DFT results

formula; symmetry; system; method; remark; energy of the lowest plasmon for the best-conducting or the mean polarisation [eV]
intermetallic TiW3Re2; P-3m1; -; r2SCAN, for the best-conducting or the mean polarisation; above a zero of ε1 at 0.59 eV that is too damped to count; 16.11
Ca4Ti2Ta3N9; P2/m; -; r2SCAN, for the best-conducting or the mean polarisation; above a zero of ε1 at 1.85 eV that is too damped to count; 14.13
Sc3ON2; Immm; -; r2SCAN, for the best-conducting or the mean polarisation; -; 2.14
NiAs-type scandium monotelluride; -; wavelength: 633, thickness: 10; r2SCAN+rVV10, for the best-conducting or the mean polarisation; above a zero of ε1 at 2.02 eV that is too damped to count; 7.66